DFT results

* single Cu adatom on S-covered Pt(111) (θ_S = 0.25 ML): r2SCAN+rVV10 (remark: not checked against measurements; the program warned about an electronic state; the added element's arrangement is assumed) lowest hopping diffusion barrier 0.310 eV
* lone Cu atom adsorbed on Al(111) with both in-plane lattice constants expanded by 3%: r2SCAN+rVV10 (remark: not checked against measurements) lowest hopping diffusion barrier 0.050 eV, exchange-mechanism migration barrier of the adatom at the surface 0.231 eV